CdInAlSe3Te (P1), +2.4% uniaxial strain along [100]
functional: PET-OMat-S (machine-learned potential)
strain-induced change in total energy: 1.453 meV per atom
uniaxial tensile stress (negative in compression): 0.646 GPa

AgAlSe2 (P3m1), -1.5% biaxial strain in the (0001) plane
functional: LDA
strain-induced change in total energy: 3.883 meV per atom
average in-plane stress (tensile positive): -2.040 GPa

rutile O2Sn, +4.5% shear strain between [001] and [110]
functional: PBEsol
strain-induced change in total energy: 6.919 meV per atom
shear stress: 4.041 GPa

hexagonal PPdY (No. 194), +3% biaxial strain in the (0001) plane, other dimensions held
functional: LDA
strain-induced change in total energy: 34.74 meV per atom
average in-plane stress (tensile positive): 9.807 GPa

orthorhombic Al2In2NP3 (No. 38), -4.5% biaxial strain in the (001) plane
functional: GFN1-xTB (tight binding)
strain-induced change in total energy: 23.23 meV per atom
average in-plane stress (tensile positive): -3.966 GPa

Al2MgO4 spinel (No. 227), -1.2% uniaxial strain along [111]
functional: PBEsol
strain-induced change in total energy: 1.470 meV per atom
uniaxial tensile stress (negative in compression): -4.122 GPa

tetragonal O4SiTi (No. 82), -1% biaxial strain in the (001) plane
functional: PBEsol
strain-induced change in total energy: 1.172 meV per atom
average in-plane stress (tensile positive): -0.841 GPa

tetragonal Ba2BrInO3 (No. 129), -2% biaxial strain in the (001) plane
functional: r2SCAN+D3(BJ)
strain-induced change in total energy: 8.107 meV per atom
average in-plane stress (tensile positive): -3.324 GPa

orthorhombic LaGaO3 (Pnma), +1.5% biaxial strain in the (001) plane
functional: CHGNet 0.3.0+D3(BJ) (machine-learned potential)
strain-induced change in total energy: 3.685 meV per atom
average in-plane stress (tensile positive): 3.178 GPa

stannite Cu2GeTe4Zn, +1.5% uniaxial strain along [100], other dimensions held
functional: PET-MAD-S 1.6 (machine-learned potential)
strain-induced change in total energy: 1.302 meV per atom
uniaxial tensile stress (negative in compression): 1.026 GPa

trigonal AlAs2In5P4 (No. 156), +0.8% biaxial strain in the (0001) plane
functional: PET-MAD-S 1.6 (machine-learned potential)
strain-induced change in total energy: 1.407 meV per atom
average in-plane stress (tensile positive): 1.086 GPa

corundum-type In2S3, +1% biaxial strain in the (10-10) plane
functional: WC
strain-induced change in total energy: 1.638 meV per atom
average in-plane stress (tensile positive): 1.049 GPa

monoclinic ordered Sr0.5Ca0.5AlSiO4F (No. 5), -0.75% biaxial strain in the (010) plane
functional: PET-OMAD-S (machine-learned potential)
strain-induced change in total energy: 1.006 meV per atom
average in-plane stress (tensile positive): -1.959 GPa

monoclinic ordered Mg0.25Hg0.25Zn0.25Cd0.25Te (No. 8), -3% biaxial strain in the (010) plane, other dimensions held
functional: PBEsol+D3
strain-induced change in total energy: 16.41 meV per atom
average in-plane stress (tensile positive): -2.520 GPa

rhombohedral AsClSr2 (No. 166), +3% biaxial strain in the (0001) plane
functional: PBEsol
strain-induced change in total energy: 10.54 meV per atom
average in-plane stress (tensile positive): 1.807 GPa

delafossite CoO2Pt, +2.4% biaxial strain in the (0001) plane, other dimensions held
functional: r2SCAN
strain-induced change in total energy: 19.10 meV per atom
average in-plane stress (tensile positive): 11.73 GPa

tetragonal HNaS (No. 87), +1.2% biaxial strain in the (001) plane
functional: r2SCAN
strain-induced change in total energy: 0.643 meV per atom
average in-plane stress (tensile positive): 0.471 GPa

tetragonal ordered HgS0.5Te0.5 (No. 115), +3% biaxial strain in the (001) plane
functional: r2SCAN+rVV10
strain-induced change in total energy: 5.775 meV per atom
average in-plane stress (tensile positive): 0.995 GPa

trirutile-type MgO6Ta2, +0.8% uniaxial strain along [110]
functional: MACE-MPA-0+D3(BJ) (machine-learned potential)
strain-induced change in total energy: 0.796 meV per atom
uniaxial tensile stress (negative in compression): 2.734 GPa

LaPdCuZn (R3m), -2.4% biaxial strain in the (11-20) plane
functional: r2SCAN
remark: doubtful
strain-induced change in total energy: 8.836 meV per atom

monoclinic SSeZr (No. 11), +0.75% biaxial strain in the (100) plane
functional: r2SCAN+D3(BJ)
strain-induced change in total energy: 1.261 meV per atom
average in-plane stress (tensile positive): 1.096 GPa

rhombohedral S2Se4Zr3 (No. 146), +2% uniaxial strain along [0001], other dimensions held
functional: r2SCAN+D3(BJ)
strain-induced change in total energy: 1.018 meV per atom
uniaxial tensile stress (negative in compression): 0.627 GPa

rhombohedral ordered AlP0.5As0.25Sb0.25 (No. 160), +1.5% biaxial strain in the (0001) plane
functional: LDA
strain-induced change in total energy: 4.925 meV per atom
average in-plane stress (tensile positive): 2.307 GPa

trigonal S3Se3Sn2Zr (No. 156), -0.5% biaxial strain in the (0001) plane
functional: r2SCAN+D3(BJ)-ATM
strain-induced change in total energy: 0.583 meV per atom
average in-plane stress (tensile positive): -0.762 GPa